Computed values

crystal & system & method & remark & Fermi level, counted upwards from the conduction band minimum, at which the ion takes two electrons and parts into a neutral O vacancy and a distant ion (charge +1) [eV] \\
\hline
substitutional F at the O site in low-density amorphous InGaZnO$_{4}$ (ρ = 4.75 g/cm³) & O site, d(O–Ga) = 1.84, 2.02 Å, d(O–In) = 2.25 Å and d(O–Zn) = 2.35 Å in the defect-free cell & DFT (r2SCAN) & a learned potential made the glass; not checked against measurements; one site in one model & 0.65 \\
Cl on O's site in amorphous In-Zn oxide (In:Zn = 1:1) & at an O site originally bonded to Zn at 1.93 Å, In at 2.11 Å, In at 2.13 Å, In at 2.62 Å & DD-PBE0 & a learned potential made the glass; not checked against measurements; one site in one model; includes a lasting rearrangement of the glass & 0.67 \\